crystal & symmetry & method & remark & transverse speed of sound in a polycrystal [km/s] & elastic Debye temperature [K] \\
\hline
Hg$_3$Zn$_3$Se$_3$STe$_2$ & Cm, #8 & PET-OMat-S (machine-learned potential) & - & 1.668 & 182.2 \\
Al$_5$P$_2$As$_2$Sb & Imm2, #44 & DFT (r2SCAN) & - & 3.623 & 421.1 \\
ordered Hf$_{1.5}$Ti$_{0.5}$Ge & Fmm2, #42 & PET-OMat-S (machine-learned potential) & - & 2.862 & 355.0 \\
Ba5SSe4 & Immm & DFT (r2SCAN) & - & 2.215 & 221.9 \\
Mg5Se3Te2 & Imm2 & DFT (PBEsol) & - & 1.958 & 213.9 \\
Cs$_3$RbCu$_2$P$_2$ & Pm, #6 & DFT (PBEsol) & - & 1.249 & 133.7 \\
MgBePN$_3$ & Cm, #8 & PET-OMAD-S (machine-learned potential) & - & 5.472 & 856.4 \\
Ag$_2$Pd$_2$Ni & P2/m, #10 & DFT (r2SCAN) & doubtful & 2.015 & 273.3 \\